Relaxed structures from a DFT study of SiH2Cl2 adsorbed on Si-terminated CoSi2(111) precovered with 9.0 Cl per nm²

They can include metastable forms and reference structures, such as a clean host or a free molecule. Learned potentials proposed many of the starting structures, and made any amorphous part.

A slab (Cl12Co36H2Si73), relaxed in rev-vdW-DF2 with the first 54 atoms held:
123
Lattice="11.3475 0 0 -5.6737 9.8272 0 0 0 30" pbc="T T F"
Si 0 2.184 6
Si 3.783 2.184 6
Si 7.565 2.184 6
Si -1.891 5.46 6
Si 1.891 5.46 6
Si 5.674 5.46 6
Si -3.782 8.735 6
Si 0 8.735 6
Si 3.783 8.735 6
Co 1.891 1.092 6.772
Co 5.674 1.092 6.772
Co 9.456 1.092 6.772
Co 0 4.368 6.772
Co 3.783 4.368 6.772
Co 7.565 4.368 6.772
Co -1.891 7.643 6.772
Co 1.891 7.643 6.772
Co 5.674 7.643 6.772
Si 0 0 7.544
Si 3.783 0 7.544
Si 7.565 0 7.544
Si -1.891 3.276 7.544
Si 1.891 3.276 7.544
Si 5.674 3.276 7.544
Si -3.783 6.552 7.544
Si 0 6.552 7.544
Si 3.783 6.552 7.544
Si 1.891 1.092 9.088
Si 5.674 1.092 9.088
Si 9.456 1.092 9.088
Si 0 4.368 9.088
Si 3.783 4.368 9.088
Si 7.565 4.368 9.088
Si -1.891 7.643 9.088
Si 1.891 7.643 9.088
Si 5.674 7.643 9.088
Co 0 0 9.861
Co 3.783 0 9.861
Co 7.565 0 9.861
Co -1.891 3.276 9.861
Co 1.891 3.276 9.861
Co 5.674 3.276 9.861
Co -3.783 6.552 9.861
Co 0 6.552 9.861
Co 3.783 6.552 9.861
Si 0 2.184 10.633
Si 3.783 2.184 10.633
Si 7.565 2.184 10.633
Si -1.891 5.46 10.633
Si 1.891 5.46 10.633
Si 5.674 5.46 10.633
Si -3.782 8.735 10.633
Si 0 8.735 10.633
Si 3.783 8.735 10.633
Si 5.664 3.235 12.146
Si -1.88 3.262 12.137
Si 1.901 3.253 12.144
Si 0.003 6.538 12.144
Si 3.773 6.525 12.135
Si 7.563 6.523 12.129
Si -1.896 9.805 12.139
Si 1.87 9.807 12.145
Si 5.667 9.808 12.129
Co 0.003 2.161 13.017
Co 7.548 2.155 13.014
Co -1.895 5.446 13.017
Co 1.881 5.436 13.026
Co 5.651 5.421 13.001
Co -3.821 8.696 12.992
Co -0.03 8.731 13.045
Co 3.754 8.708 13.002
Co 3.78 2.134 13.051
Si 9.46 1.081 13.505
Si 7.57 4.352 13.507
Si 5.65 7.613 13.52
Si 1.891 1.073 13.555
Si 5.687 1.084 13.647
Si 3.777 4.335 13.557
Si -0.001 4.352 13.556
Si -1.896 7.63 13.551
Si 1.872 7.633 13.552
Si 6.401 5.85 15.232
Si -3.158 9.076 15.186
Si 4.506 9.137 15.23
Si 0.79 2.576 15.312
Si 4.507 2.559 15.315
Si 8.326 2.599 15.277
Si -1.139 5.914 15.31
Si 2.628 5.863 15.304
Si 0.706 9.142 15.307
Co 10.237 1.521 15.55
Co 0.752 4.779 15.622
Co 4.529 4.759 15.615
Co 8.344 4.792 15.554
Co 6.36 8.016 15.62
Co 2.624 8.063 15.609
Co 2.673 1.404 15.693
Co -1.212 8.131 15.687
Co 6.493 1.543 15.789
Si 0.693 0.39 16.609
Si 8.451 0.398 16.599
Si -1.124 3.7 16.595
Si 2.66 3.668 16.641
Si 6.476 3.811 16.611
Si -3.082 6.928 16.608
Si 0.739 6.992 16.631
Si 4.516 6.958 16.626
Si 3.967 0.084 17.148
Cl 5.725 1.089 17.864
Cl 0.423 0.434 18.649
Cl -3.164 6.659 18.646
Cl 8.552 0.335 18.663
Cl 2.63 3.625 18.706
Cl -1.18 3.659 18.657
Cl 6.465 3.927 18.677
Cl 4.426 6.898 18.686
Cl 0.683 6.981 18.692
Cl -2.241 9.597 19.136
H 3.7 8.839 21.336
Cl 0.85 9.241 21.635
Cl 2.454 6.283 21.853
Si 2.601 8.308 22.177
H 2.818 8.534 23.625

A slab (Cl12Co36H2Si73), relaxed in rev-vdW-DF2 with the first 54 atoms held:
123
Lattice="11.3475 0 0 -5.6737 9.8272 0 0 0 30" pbc="T T F"
Si 0 2.184 6
Si 3.783 2.184 6
Si 7.565 2.184 6
Si -1.891 5.46 6
Si 1.891 5.46 6
Si 5.674 5.46 6
Si -3.782 8.735 6
Si 0 8.735 6
Si 3.783 8.735 6
Co 1.891 1.092 6.772
Co 5.674 1.092 6.772
Co 9.456 1.092 6.772
Co 0 4.368 6.772
Co 3.783 4.368 6.772
Co 7.565 4.368 6.772
Co -1.891 7.643 6.772
Co 1.891 7.643 6.772
Co 5.674 7.643 6.772
Si 0 0 7.544
Si 3.783 0 7.544
Si 7.565 0 7.544
Si -1.891 3.276 7.544
Si 1.891 3.276 7.544
Si 5.674 3.276 7.544
Si -3.783 6.552 7.544
Si 0 6.552 7.544
Si 3.783 6.552 7.544
Si 1.891 1.092 9.088
Si 5.674 1.092 9.088
Si 9.456 1.092 9.088
Si 0 4.368 9.088
Si 3.783 4.368 9.088
Si 7.565 4.368 9.088
Si -1.891 7.643 9.088
Si 1.891 7.643 9.088
Si 5.674 7.643 9.088
Co 0 0 9.861
Co 3.783 0 9.861
Co 7.565 0 9.861
Co -1.891 3.276 9.861
Co 1.891 3.276 9.861
Co 5.674 3.276 9.861
Co -3.783 6.552 9.861
Co 0 6.552 9.861
Co 3.783 6.552 9.861
Si 0 2.184 10.633
Si 3.783 2.184 10.633
Si 7.565 2.184 10.633
Si -1.891 5.46 10.633
Si 1.891 5.46 10.633
Si 5.674 5.46 10.633
Si -3.782 8.735 10.633
Si 0 8.735 10.633
Si 3.783 8.735 10.633
Si -1.885 3.265 12.134
Si 1.873 3.26 12.145
Si 5.668 3.265 12.129
Si 3.78 6.536 12.142
Si 7.576 6.525 12.139
Si -1.9 9.795 12.137
Si 1.888 9.801 12.134
Si 5.675 9.8 12.141
Si -0.008 6.524 12.152
Co -0.019 2.165 13.027
Co 3.755 2.158 12.996
Co 7.55 2.166 12.997
Co 1.872 5.443 13.014
Co 5.66 5.435 13.012
Co -3.79 8.692 13.029
Co -0.018 8.71 13.015
Co 3.758 8.703 13.02
Co -1.888 5.43 13.054
Si 1.879 1.061 13.526
Si 5.663 1.098 13.506
Si 9.45 1.068 13.509
Si 3.773 4.358 13.528
Si 7.56 4.359 13.53
Si 5.668 7.627 13.548
Si 0.016 4.347 13.623
Si -1.883 7.624 13.587
Si 1.886 7.626 13.577
Si 4.52 2.587 15.236
Si 8.299 2.58 15.233
Si 0.735 9.213 15.172
Si 0.738 2.553 15.301
Si -1.131 5.88 15.31
Si 2.589 5.869 15.279
Si 6.403 5.851 15.303
Si -3.029 9.099 15.315
Si 4.48 9.093 15.312
Co 2.65 1.47 15.566
Co 6.423 1.531 15.596
Co 10.205 1.467 15.564
Co 4.506 4.785 15.596
Co 8.324 4.778 15.594
Co 6.416 8.042 15.621
Co -1.072 8.078 15.698
Co 2.555 8.071 15.717
Co 0.743 4.69 15.793
Si 0.749 0.395 16.601
Si 4.533 0.46 16.616
Si 8.315 0.47 16.628
Si -1.247 3.59 16.608
Si 2.727 3.587 16.606
Si 6.427 3.693 16.616
Si -3.025 6.949 16.636
Si 4.505 6.942 16.631
Si 0.753 7.638 17.172
Cl 0.76 5.617 17.864
Cl 4.265 0.62 18.649
Cl 0.718 0.387 18.664
Cl 8.534 0.638 18.669
Cl -1.347 3.523 18.673
Cl 2.8 3.503 18.67
Cl 6.392 3.704 18.678
Cl -3.029 6.92 18.701
Cl 4.469 6.907 18.697
Cl 0.724 8.262 19.154
H 3.491 8.398 21.206
Cl 2.299 5.792 21.617
Si 2.767 7.682 22.282
Cl 1.047 8.723 22.714
H 3.557 7.551 23.529

A slab (Cl12Co36H2Si73), relaxed in rev-vdW-DF2 with the first 54 atoms held:
123
Lattice="11.3475 0 0 -5.6737 9.8272 0 0 0 30" pbc="T T F"
Si 0 2.184 6
Si 3.783 2.184 6
Si 7.565 2.184 6
Si -1.891 5.46 6
Si 1.891 5.46 6
Si 5.674 5.46 6
Si -3.782 8.735 6
Si 0 8.735 6
Si 3.783 8.735 6
Co 1.891 1.092 6.772
Co 5.674 1.092 6.772
Co 9.456 1.092 6.772
Co 0 4.368 6.772
Co 3.783 4.368 6.772
Co 7.565 4.368 6.772
Co -1.891 7.643 6.772
Co 1.891 7.643 6.772
Co 5.674 7.643 6.772
Si 0 0 7.544
Si 3.783 0 7.544
Si 7.565 0 7.544
Si -1.891 3.276 7.544
Si 1.891 3.276 7.544
Si 5.674 3.276 7.544
Si -3.783 6.552 7.544
Si 0 6.552 7.544
Si 3.783 6.552 7.544
Si 1.891 1.092 9.088
Si 5.674 1.092 9.088
Si 9.456 1.092 9.088
Si 0 4.368 9.088
Si 3.783 4.368 9.088
Si 7.565 4.368 9.088
Si -1.891 7.643 9.088
Si 1.891 7.643 9.088
Si 5.674 7.643 9.088
Co 0 0 9.861
Co 3.783 0 9.861
Co 7.565 0 9.861
Co -1.891 3.276 9.861
Co 1.891 3.276 9.861
Co 5.674 3.276 9.861
Co -3.783 6.552 9.861
Co 0 6.552 9.861
Co 3.783 6.552 9.861
Si 0 2.184 10.633
Si 3.783 2.184 10.633
Si 7.565 2.184 10.633
Si -1.891 5.46 10.633
Si 1.891 5.46 10.633
Si 5.674 5.46 10.633
Si -3.782 8.735 10.633
Si 0 8.735 10.633
Si 3.783 8.735 10.633
Si -1.885 3.265 12.133
Si 1.874 3.26 12.144
Si 5.667 3.265 12.129
Si 3.779 6.536 12.142
Si 7.575 6.525 12.139
Si -1.9 9.795 12.137
Si 1.888 9.801 12.134
Si 5.675 9.799 12.141
Si -0.008 6.524 12.152
Co -0.019 2.164 13.025
Co 3.755 2.159 12.997
Co 7.549 2.167 12.996
Co 1.871 5.443 13.015
Co 5.659 5.435 13.012
Co -3.789 8.692 13.029
Co -0.018 8.711 13.015
Co 3.758 8.702 13.019
Co -1.889 5.43 13.053
Si 1.88 1.06 13.525
Si 5.662 1.098 13.507
Si 9.449 1.067 13.507
Si 3.773 4.359 13.53
Si 7.56 4.359 13.529
Si 5.667 7.627 13.548
Si 0.015 4.346 13.621
Si -1.882 7.624 13.588
Si 1.886 7.626 13.579
Si 4.52 2.589 15.236
Si 8.299 2.58 15.231
Si 0.734 9.215 15.174
Si 0.738 2.552 15.299
Si 6.401 5.85 15.303
Si -1.131 5.879 15.309
Si 2.588 5.87 15.28
Si -3.028 9.098 15.316
Si 4.478 9.091 15.313
Co 2.652 1.47 15.564
Co 6.422 1.533 15.596
Co 10.205 1.466 15.56
Co 4.504 4.787 15.6
Co 8.324 4.777 15.593
Co 6.415 8.041 15.621
Co -1.07 8.077 15.702
Co 2.552 8.071 15.72
Co 0.743 4.689 15.791
Si 0.749 0.395 16.596
Si 4.533 0.46 16.616
Si 8.314 0.472 16.627
Si -1.247 3.588 16.605
Si 2.725 3.586 16.607
Si 6.428 3.694 16.616
Si -3.025 6.948 16.632
Si 4.503 6.942 16.635
Si 0.754 7.644 17.187
Cl 0.754 5.615 17.86
Cl 0.72 0.394 18.654
Cl 4.272 0.607 18.651
Cl 8.537 0.636 18.665
Cl -1.347 3.517 18.67
Cl 2.796 3.495 18.672
Cl 6.394 3.71 18.68
Cl -3.024 6.922 18.698
Cl 4.453 6.925 18.702
Cl 0.748 8.242 19.18
H 6.394 6.833 21.244
Cl -3.248 9.105 21.786
Cl 4.729 9.134 21.792
Si 6.405 8 22.157
H 6.405 7.619 23.589

A slab (Cl12Co36H2Si73), relaxed in rev-vdW-DF2 with the first 54 atoms held:
123
Lattice="11.3475 0 0 -5.6737 9.8272 0 0 0 30" pbc="T T F"
Si 0 2.184 6
Si 3.783 2.184 6
Si 7.565 2.184 6
Si -1.891 5.46 6
Si 1.891 5.46 6
Si 5.674 5.46 6
Si -3.782 8.735 6
Si 0 8.735 6
Si 3.783 8.735 6
Co 1.891 1.092 6.772
Co 5.674 1.092 6.772
Co 9.456 1.092 6.772
Co 0 4.368 6.772
Co 3.783 4.368 6.772
Co 7.565 4.368 6.772
Co -1.891 7.643 6.772
Co 1.891 7.643 6.772
Co 5.674 7.643 6.772
Si 0 0 7.544
Si 3.783 0 7.544
Si 7.565 0 7.544
Si -1.891 3.276 7.544
Si 1.891 3.276 7.544
Si 5.674 3.276 7.544
Si -3.783 6.552 7.544
Si 0 6.552 7.544
Si 3.783 6.552 7.544
Si 1.891 1.092 9.088
Si 5.674 1.092 9.088
Si 9.456 1.092 9.088
Si 0 4.368 9.088
Si 3.783 4.368 9.088
Si 7.565 4.368 9.088
Si -1.891 7.643 9.088
Si 1.891 7.643 9.088
Si 5.674 7.643 9.088
Co 0 0 9.861
Co 3.783 0 9.861
Co 7.565 0 9.861
Co -1.891 3.276 9.861
Co 1.891 3.276 9.861
Co 5.674 3.276 9.861
Co -3.783 6.552 9.861
Co 0 6.552 9.861
Co 3.783 6.552 9.861
Si 0 2.184 10.633
Si 3.783 2.184 10.633
Si 7.565 2.184 10.633
Si -1.891 5.46 10.633
Si 1.891 5.46 10.633
Si 5.674 5.46 10.633
Si -3.782 8.735 10.633
Si 0 8.735 10.633
Si 3.783 8.735 10.633
Si -1.885 3.265 12.133
Si 1.873 3.26 12.145
Si 5.667 3.266 12.128
Si 3.779 6.536 12.142
Si 7.575 6.526 12.139
Si -1.9 9.795 12.137
Si 1.888 9.801 12.134
Si 5.676 9.799 12.141
Si -0.008 6.524 12.152
Co -0.018 2.164 13.026
Co 3.755 2.159 12.996
Co 7.55 2.167 12.995
Co 1.871 5.443 13.014
Co 5.659 5.436 13.012
Co -3.789 8.692 13.031
Co -0.018 8.71 13.015
Co 3.758 8.702 13.019
Co -1.889 5.431 13.053
Si 1.88 1.061 13.527
Si 5.662 1.098 13.504
Si 9.45 1.067 13.507
Si 3.773 4.359 13.529
Si 7.559 4.36 13.527
Si 5.668 7.627 13.549
Si 0.015 4.346 13.621
Si -1.882 7.624 13.59
Si 1.886 7.626 13.579
Si 4.52 2.589 15.235
Si 8.3 2.58 15.229
Si 0.734 9.214 15.173
Si 0.739 2.552 15.299
Si -1.131 5.88 15.309
Si 2.588 5.87 15.28
Si 6.402 5.852 15.303
Si -3.028 9.098 15.318
Si 4.478 9.09 15.313
Co 2.652 1.47 15.568
Co 6.423 1.532 15.591
Co 10.206 1.466 15.56
Co 4.504 4.788 15.597
Co 8.323 4.779 15.59
Co 6.415 8.042 15.624
Co -1.071 8.078 15.705
Co 2.552 8.07 15.72
Co 0.743 4.689 15.791
Si 0.749 0.396 16.601
Si 4.535 0.462 16.616
Si 8.313 0.472 16.619
Si -1.247 3.588 16.601
Si 2.727 3.587 16.607
Si 6.427 3.694 16.609
Si -3.025 6.947 16.638
Si 4.503 6.942 16.639
Si 0.755 7.644 17.188
Cl 0.754 5.615 17.86
Cl 0.72 0.394 18.665
Cl 4.286 0.618 18.652
Cl 8.531 0.64 18.658
Cl -1.355 3.528 18.666
Cl 2.801 3.501 18.672
Cl 6.391 3.707 18.668
Cl -3.033 6.91 18.703
Cl 4.465 6.918 18.706
Cl 0.751 8.244 19.18
H 9.348 1.86 21.397
Cl 6.493 1.529 21.718
Cl 8.155 4.458 21.826
Si 8.263 2.443 22.223
H 8.484 2.265 23.677
